Calculations on an O atom (bonded to 2 In and 1 Ga at 1.90 to 2.21 Å) in a-InGaO (In:Ga = 2:1) (sample 3, generated by quenching, no defect introduced) with HSE06 on r²SCAN geometries (remark: such values missed their lab check; a learned potential made the glass) yield a nuclear quadrupole coupling constant C_Q of ¹⁷O of 4.72 MHz.
Calculations on an O atom (bonded to 2 In and 2 Ga; to 1 In and 2 Ga without the defect; 3.05 Å from the defect) at an O vacancy with one H 3.0 Å away (charge -1; as H on metal; the missing O was bonded to 2 Ga and 1 Zn; the metals nearest to the vacant site are Zn at 1.8 Å, In at 2.0 Å, In at 2.5 Å, Ga at 3.3 Å and Ga at 3.5 Å) in amorphous In-Ga-Zn oxide (In:Ga:Zn = 2:3:1) with HSE06 on r²SCAN geometries (remark: such values missed their lab check; a learned potential made the glass; metals trap two of the electrons, and in HSE06 such forms are almost never as stable as charge +1; includes a lasting rearrangement of the glass) yield a nuclear quadrupole coupling constant C_Q of ¹⁷O of -2.58 MHz.
Calculations on an O atom (of a hydroxyl; neighbours Ga at 1.89 Å (which has 4 O), In at 2.16 Å (5 O), In at 2.61 Å (6 O); H at 1.040 Å; 1.04 Å from the defect) at interstitial H (charge +1; as a hydroxyl; nearest metals Ga at 2.4 Å, Ga at 2.7 Å, In at 2.8 Å, In at 2.8 Å and In at 2.8 Å) in a-InGaO (In:Ga = 1:1) with HSE06 on r²SCAN geometries (remark: such values missed their lab check; a learned potential made the glass) yield a nuclear quadrupole coupling constant C_Q of ¹⁷O of 3.65 MHz and a quadrupolar asymmetry parameter ηQ of 0.48.
With LAK on r²SCAN geometries, we obtain for an O atom (bonded to 1 Ga and 2 Zn; 3.71 Å from the defect) at interstitial H (charge +1; as a hydroxyl; nearest metals Zn at 2.3 Å, Zn at 2.3 Å, Ga at 2.4 Å, Zn at 2.5 Å and Ga at 3.0 Å) in a-GaZnO (Ga:Zn = 1:1) (remark: such values missed their lab check; a learned potential made the glass) a nuclear quadrupole coupling constant C_Q of ¹⁷O of -3.49 MHz.
Calculations on an O atom (bonded to 1 In, 1 Ga and 2 Zn; 2.81 Å from the defect) at an O vacancy with one H 3.7 Å away (charge +1; as H on metal; the missing O was bonded to 3 In and 2 Zn; the metals nearest to the vacant site are Zn at 2.2 Å, In at 2.2 Å, In at 2.3 Å, In at 2.5 Å and Zn at 2.5 Å) in non-crystalline In–Ga–Zn oxide with [In]:[Ga]:[Zn] = 2:1:3 with DFT (r2SCAN) (remark: such values missed their lab check; a learned potential made the glass) yield a nuclear quadrupole coupling constant C_Q of ¹⁷O of -2.20 MHz and a quadrupolar asymmetry parameter ηQ of 0.71.
With HSE06 on r²SCAN geometries, we obtain for an O atom (bonded to 1 In and 3 Zn; 3.27 Å from the defect) at an O vacancy with one H 3.5 Å away (charge -1; as H on metal; the missing O was bonded to 1 In and 3 Zn; the metals nearest to the vacant site are Zn at 1.5 Å, Zn at 2.0 Å, Zn at 2.1 Å, In at 2.1 Å and In at 3.5 Å) in a-InZnO (In:Zn = 1:3) (remark: such values missed their lab check; a learned potential made the glass; it may ionize in a larger cell; metals trap two of the electrons, and in HSE06 such forms are almost never as stable as charge +1) a nuclear quadrupole coupling constant C_Q of ¹⁷O of 3.02 MHz.
Calculations on an O atom (bonded to 3 In and 1 Ga at 1.88 to 2.29 Å) in non-crystalline In–Ga–Zn oxide with [In]:[Ga]:[Zn] = 3:1:1 (sample 6, generated by quenching, no defect introduced) with HSE06 on r²SCAN geometries (remark: such values missed their lab check; a learned potential made the glass) yield a nuclear quadrupole coupling constant C_Q of ¹⁷O of -2.55 MHz.
Calculations on an O atom (bonded to 3 In and 1 Ga; 3.12 Å from the defect) at interstitial H (charge +1; as a hydroxyl; nearest metals Ga at 2.2 Å, In at 2.6 Å, In at 3.0 Å, Ga at 3.1 Å and In at 3.2 Å) in amorphous In-Ga oxide (In:Ga = 3:1) with LAK on r²SCAN geometries (remark: such values missed their lab check; a learned potential made the glass) yield a nuclear quadrupole coupling constant C_Q of ¹⁷O of -1.81 MHz.
Calculations on an O atom (bonded to 3 Ga; 3.82 Å from the defect) at interstitial H (charge -1; as a hydroxyl; nearest metals Ga at 2.5 Å, Ga at 2.6 Å, Ga at 3.1 Å, Ga at 3.1 Å and Ga at 3.2 Å) in amorphous Ga₂O₃ (a-Ga₂O₃) with LAK on r²SCAN geometries (remark: such values missed their lab check; a learned potential made the glass; metals trap two of the electrons; includes a lasting rearrangement of the glass) yield a nuclear quadrupole coupling constant C_Q of ¹⁷O of 5.76 MHz.
With HSE06 on r²SCAN geometries, we obtain for an O atom (bonded to 4 In; 2.46 Å from the defect) at interstitial H (charge -1; as H on metal; nearest metals In at 1.9 Å, In at 2.0 Å, In at 2.9 Å, In at 3.3 Å and In at 3.4 Å) in amorphous In2O3 (remark: such values missed their lab check; a learned potential made the glass; the structure isn't a minimum in HSE06; usually not the lowest form at this charge) a nuclear quadrupole coupling constant C_Q of ¹⁷O of 1.90 MHz.
Calculations on an O atom (bonded to 1 In, 2 Ga and 1 Zn; 3.39 Å from the defect) at an O vacancy with one H 2.6 Å away (charge -1; as H on metal; the missing O was bonded to 3 In and 1 Zn; the metals nearest to the vacant site are Ga at 1.7 Å, In at 1.7 Å, In at 2.5 Å, In at 2.9 Å and Zn at 3.2 Å) in non-crystalline In–Ga–Zn oxide with [In]:[Ga]:[Zn] = 4:1:1 with LAK on r²SCAN geometries (remark: such values missed their lab check; a learned potential made the glass; metals trap two of the electrons, and in HSE06 such forms are almost never as stable as charge +1) yield a nuclear quadrupole coupling constant C_Q of ¹⁷O of 1.58 MHz.
With HSE06 on r²SCAN geometries, we obtain for an O atom (bonded to 1 In and 2 Ga at 1.85 to 2.11 Å) in non-crystalline In–Ga–Zn oxide with [In]:[Ga]:[Zn] = 1:4:1 (sample 3, generated by quenching, no defect introduced) (remark: such values missed their lab check; a learned potential made the glass) a nuclear quadrupole coupling constant C_Q of ¹⁷O of 5.67 MHz.
Calculations on an O atom (bonded to 3 Ga; 3.60 Å from the defect) at an O vacancy holding two H (charge 0; as two H on metals; the missing O was bonded to 3 Ga; nearest metals Ga at 1.7 Å, Ga at 1.9 Å, Ga at 2.0 Å, Ga at 3.2 Å and Zn at 3.2 Å) in amorphous Ga-Zn oxide (Ga:Zn = 5:1) with HSE06 on r²SCAN geometries (remark: such values missed their lab check; a learned potential made the glass; includes a lasting rearrangement of the glass) yield a nuclear quadrupole coupling constant C_Q of ¹⁷O of 5.65 MHz.
Calculations on an O atom (bonded to 1 Ga and 2 Zn; to 1 Ga and 3 Zn without the defect; 2.52 Å from the defect) at an O vacancy holding two H (charge 0; as two H on metals; the missing O was bonded to 1 Ga and 3 Zn; nearest metals Zn at 1.6 Å, Ga at 2.0 Å, Zn at 2.2 Å, Zn at 2.3 Å and Ga at 3.3 Å) in a-GaZnO (Ga:Zn = 1:5) with HSE06 on r²SCAN geometries (remark: such values missed their lab check; a learned potential made the glass) yield a nuclear quadrupole coupling constant C_Q of ¹⁷O of 5.16 MHz.
With HSE06 on r²SCAN geometries, we obtain for an O atom (bonded to 2 Ga and 1 Zn; 2.84 Å from the defect) at an O vacancy holding two H (charge 0; as two H on metals; the missing O was bonded to 1 Ga and 3 Zn; nearest metals Ga at 1.8 Å, Zn at 2.1 Å, Zn at 2.2 Å, Zn at 3.1 Å and Zn at 3.2 Å) in a-GaZnO (Ga:Zn = 1:2) (remark: such values missed their lab check; a learned potential made the glass; includes a lasting rearrangement of the glass) a nuclear quadrupole coupling constant C_Q of ¹⁷O of 5.32 MHz.
Calculations on an O atom (neighbours Zn at 1.94 Å (which has 4 O), Zn at 2.05 Å (4 O), In at 2.07 Å (5 O), Zn at 2.13 Å (4 O); 1.94 Å from the defect) at an O vacancy (charge +2; the missing O was bonded to 1 In, 1 Ga and 1 Zn; nearest metals Zn at 1.9 Å, In at 2.2 Å, Zn at 2.5 Å, Ga at 3.1 Å and Zn at 3.4 Å) in amorphous InGaZnO₄ quenched at 270 K/ps with LAK on r²SCAN geometries (remark: such values missed their lab check; a learned potential made the glass; includes a lasting rearrangement of the glass; the sign means little, as η is near 1) yield a nuclear quadrupole coupling constant C_Q of ¹⁷O of 2.88 MHz and a quadrupolar asymmetry parameter ηQ of 0.97.
Calculations on an O atom (bonded to 3 Zn at 1.90 to 1.94 Å) in amorphous In-Ga-Zn oxide (In:Ga:Zn = 1:1:4) (defect-free, quenched sample 5) with HSE06 on r²SCAN geometries (remark: such values missed their lab check; a learned potential made the glass) yield a nuclear quadrupole coupling constant C_Q of ¹⁷O of 3.79 MHz.
With DFT (r2SCAN), we obtain for an O atom (bonded to 4 In; 2.45 Å from the defect) at interstitial H (charge +1; as a hydroxyl; nearest metals In at 2.5 Å, In at 2.6 Å, In at 2.7 Å, In at 2.8 Å and In at 3.2 Å) in a-InZnO (In:Zn = 5:1) (remark: such values missed their lab check; a learned potential made the glass; the sign means little, as η is near 1) a nuclear quadrupole coupling constant C_Q of ¹⁷O of -1.71 MHz and a quadrupolar asymmetry parameter ηQ of 0.92.
With HSE06 on r²SCAN geometries, we obtain for an O atom (bonded to 3 Ga at 1.86 to 1.88 Å) (the highest in coupling of 3 such) in a-GaZnO (Ga:Zn = 2:1) (sample 8, generated by quenching, no defect introduced) (remark: such values missed their lab check; a learned potential made the glass) a nuclear quadrupole coupling constant C_Q of ¹⁷O of 6.20 MHz.
With DFT (r2SCAN), we obtain for an O atom (bonded to 1 In and 2 Ga at 1.84 to 2.11 Å) in non-crystalline In–Ga–Zn oxide with [In]:[Ga]:[Zn] = 3:2:1 (sample 3, generated by quenching, no defect introduced) (remark: such values missed their lab check; a learned potential made the glass) a nuclear quadrupole coupling constant C_Q of ¹⁷O of 4.95 MHz and a quadrupolar asymmetry parameter ηQ of 0.53.
With HSE06 on r²SCAN geometries, we obtain for an O atom (bonded to 3 Ga; 3.61 Å from the defect) at interstitial H (charge +1; as a hydroxyl; nearest metals Ga at 2.4 Å, Ga at 2.6 Å, Ga at 2.9 Å, Ga at 2.9 Å and In at 3.1 Å) in a-InGaO (In:Ga = 1:5) (remark: such values missed their lab check; a learned potential made the glass; includes a lasting rearrangement of the glass) a nuclear quadrupole coupling constant C_Q of ¹⁷O of 4.00 MHz.
Calculations on an O atom (bonded to 4 Zn at 1.99 to 2.20 Å) in a-InZnO (In:Zn = 1:5) (sample 5, generated by quenching, no defect introduced) with DFT (r2SCAN) (remark: such values missed their lab check; a learned potential made the glass) yield a nuclear quadrupole coupling constant C_Q of ¹⁷O of 2.63 MHz and a quadrupolar asymmetry parameter ηQ of 0.26.
Calculations on an O atom (bonded to 2 In and 1 Zn; to 3 In and 1 Zn without the defect; 2.66 Å from the defect) at interstitial H (charge -1; as a hydroxyl; nearest metals Zn at 2.6 Å, In at 2.7 Å, In at 3.0 Å, In at 3.1 Å and In at 3.1 Å) in non-crystalline In–Ga–Zn oxide with [In]:[Ga]:[Zn] = 2:1:1 with HSE06 on r²SCAN geometries (remark: such values missed their lab check; a learned potential made the glass; metals trap two of the electrons, and in HSE06 such forms are almost never as stable as charge +1; includes a lasting rearrangement of the glass) yield a nuclear quadrupole coupling constant C_Q of ¹⁷O of -3.91 MHz.
Calculations on an O atom (bonded to 2 In and 1 Ga; 3.46 Å from the defect) at interstitial H (charge -1; as a hydroxyl; nearest metals In at 2.6 Å, Ga at 2.7 Å, In at 2.8 Å, Ga at 2.8 Å and In at 2.8 Å) in non-crystalline In–Ga–Zn oxide with [In]:[Ga]:[Zn] = 2:2:1 with HSE06 on r²SCAN geometries (remark: such values missed their lab check; a learned potential made the glass; metals trap two of the electrons, and in HSE06 such forms are almost never as stable as charge +1; includes a lasting rearrangement of the glass) yield a nuclear quadrupole coupling constant C_Q of ¹⁷O of 5.66 MHz.